First-principles data

crystal	symmetry	system	method	result
Zn7Al	I4/mmm	-	PET-MAD-S 1.6 (machine-learned potential)	bulk modulus K 72 GPa
Pt<sub>2</sub>CoPdNi<sub>4</sub>Si<sub>4</sub>	I4mm, no. 107	-	r2SCAN	near-Fermi-level density of states (DOS, window half-width ≈ 0.4 eV) 0.363 states/eV per atom; Hill shear modulus 75.53 GPa; Hill-averaged Young's modulus 203.5 GPa; alloy formation enthalpy from the P4mm parent compounds PtPdNi<sub>2</sub>Si<sub>2</sub> and PtCoNi<sub>2</sub>Si<sub>2</sub> -2.559 meV per atom; Poisson's ratio (Voigt–Reuss–Hill average) 0.347; longitudinal acoustic velocity (polycrystalline average) 5.617 km s⁻¹
ScGa<sub>2</sub>F<sub>9</sub>	P-3m1, no. 164	-	LDA	calculated E<sub>gap</sub> 5.4 eV
Pt3Si	I4/mcm	-	MS-B86bl	calculated E<sub>gap</sub> 0.0 eV
Fr<sub>2</sub>VOF<sub>5</sub>	I4mm, no. 107	-	PET-MAD-S 1.6 (machine-learned potential)	elastic stiffness constant C<sub>44</sub> 8.77 GPa; Poisson's ratio (Voigt–Reuss–Hill average) 0.358; longitudinal acoustic velocity (polycrystalline average) 2.632 km s⁻¹; isotropic aggregate V<sub>S</sub> 1.238 km s⁻¹; θ<sub>D</sub> from the mean sound velocity 151.8 K
Zr2PdAl3	R-3m	Ta substituting for Zr, 1 in 8	rVV10	near-Fermi-level density of states (DOS, window half-width ≈ 0.4 eV) 0.852 states/eV per atom
tetragonal scheelite BiVO4	I41/a	(101) surface, 9.3 Å film	HLE16	calculated E<sub>gap</sub> 2.6 eV
Mg2CdS3	Fdd2	-	PBEsol	V/N 23 Å³/atom